Simulation summary

Task: estimate the DD-RSH-CAM result for O on As's site in Ga7AlAs8 [F-43m] (an ordered alloy, on the 16e site with 1 Al + 3 Ga neighbours at a mean 2.45 Å).
Answer: distance from the O atom to its nearest neighbour, Al (charge +1) 1.83 Å, displacement of the O atom from the lattice site (charge +1) 0.51 Å, distance from the O atom to its nearest neighbour, Al (charge -1) 1.76 Å and displacement of the O atom from the lattice site (charge -1) 0.84 Å